ZnSiO3 (space group Imm2) (+2.4% uniaxial strain along [100]) was studied in DFT (PBEsol), where its conduction-band effective mass equals 0.32 m_e.
PbCd2S2Se (space group P3m1) was studied in DFT (LDA), where its conduction-band effective mass equals 0.24 m_e.
InGaO3 (space group Cm) was studied in revPBE, where its conduction-band effective mass equals 0.19 m_e.
Within DFT (PBEsol), Cd2P2O7 (space group C2/m) is found to have a conduction-band effective mass of 0.39 m_e.
Y2Ga2AlN5 (space group I-4m2) was studied in DFT (PBEsol), where its conduction-band effective mass equals 0.22 m_e.
Al2TaNbO8 (space group Cm) (+2.4% biaxial strain in the (001) plane) was studied in DFT (PBE), where its conduction-band effective mass equals 1.59 m_e.
Within optB88-vdW, BaB2ZrO6 (space group R-3) (-2% biaxial strain in the (0001) plane) (remark: doubtful) is found to have a conduction-band effective mass of 1.73 m_e.
Within PBE+D3, Ga4TeSe2S (space group P3m1) is found to have a conduction-band effective mass of 0.11 m_e.